DFT results

crystal & space group & method & mass density [g cm⁻³] & energy relative to the most stable decomposition products [meV/atom] \\
\hline
RbHgSb & P-6m2, hexagonal & HSEsol & 6.19 & 7 \\